r2SCAN+rVV10 predicts that CdI2-type germanium diiodide (P3̄m1) (biaxial ε_∥ = -0.75%, (0001) plane) has a frequency of the lowest Γ-point optical mode (negative values denote imaginary frequencies) of 64.40 1/cm.
r2SCAN gives CdZn2In2O6 (R3m) (+1.5% biaxial strain in the (11-20) plane) a frequency of the lowest Γ-point optical mode (negative values denote imaginary frequencies) of 43.05 1/cm.
HSE06 predicts that purple plague (AuAl₂) (biaxial ε_∥ = -1.5%, (111) plane) has a frequency of the lowest Γ-point optical mode (negative values denote imaginary frequencies) of 230.5 1/cm.
LDA gives RbCdTlCl6 (P312) (on the lattice of CsCdTlCl6) a frequency of the lowest Γ-point optical mode (negative values denote imaginary frequencies) of 41.99 1/cm.